We ran RPBE on one Pd adatom at the A step of Rh(111), the step with a square microfacet (remark: the same calculation in r2SCAN+rVV10 missed its lab check on barriers) and found that its terrace migration energy for hopping, upper terrace is 0.113 eV, its activation energy for adatom hopping along the foot of the step is 0.436 eV, its step-down diffusion barrier via the hopping mechanism, relative to the upper-edge site is 0.460 eV, its Ehrlich-Schwoebel (ES) barrier, hopping mechanism, as descent saddle minus terrace saddle is 0.374 eV, its step-descent barrier by exchange, from the upper step edge is 0.745 eV and its Ehrlich–Schwoebel barrier for exchange (step-descent saddle energy minus terrace saddle energy) is 0.659 eV.